## bare MgO(100), surface Mg atom (bonded to 5 O, and to Si of the adsorbate; 0.1 Å above the adsorbate-free surface's top heavy atom) beside the adsorbed product of the step Si2Cl6 → SiCl3* + SiCl3* (SiCl3 = trichlorosilyl), coverage 0.71 per nm²
PBEsol ΔSCF on r²SCAN+rVV10 geometries results
remark: its lab check passed, but had no case like this; the product may have lower forms
Mg 2p3/2 CLS relative to the substrate component: 0.57 eV